{"compound": "corundum (Al₂O₃)", "system": "Si-on-Al substitution (Si_Al), charge 0, spin 1/2, about C3 symmetry, nucleus: Al with 6 O at 1.84 to 1.98 Å, 3.37 Å from the atom with the most spin, mean of 3 alike", "method": "r2SCAN on HSE06 geometries", "remark": "this charge is never the stable one; the isotropic part lacks core polarization", "isotropic component of the aluminum-27 hyperfine interaction [MHz]": 14.9, "²⁷Al dipolar hyperfine coupling b (A_∥ = a_iso + 2b) [MHz]": 0.89}